DFT results

## Cu2HfSn [Fm-3m], (110) surface
RPBE results
remark: on (110), O next to Hf, H to Cu and Hf
DFT-RPBE H2O dissociation barrier relative to the adsorbed molecule: 0.50 eV
H2O dissociation TS energy (RPBE): -0.135 eV
RPBE dissociative adsorption energy of H2O (adjacent fragments): -1.74 eV

## (110) ordered Hf0.5Zr0.5Ru surface [Fm-3m]
RPBE results
remark: on (110), O next to Zr, H to Ru and Zr
DFT-RPBE H2O dissociation barrier relative to the adsorbed molecule: 0.35 eV
H2O dissociation TS energy (RPBE): -0.23 eV